First-principles data

[GGA-PBEsol] Al4GaGeMn2 in P-3m1, #164, (2,2) superlattice: density ρ = 5.214 g/cm3, average nearest-neighbor distance ⟨d_NN⟩ = 2.470 Å, lattice parameter a = 4.090 Å, c-axis length = 15.83 Å, mean bond length at the Ge site for 3-fold coordination = 2.362 Å, mean bond length at the Ga site for 3-fold coordination = 2.362 Å
[PET-OMat-S (machine-learned potential)] AlGaPd2 in P4/mmm, #123, (3,3) superlattice: enthalpy of formation = -0.71 eV atom⁻¹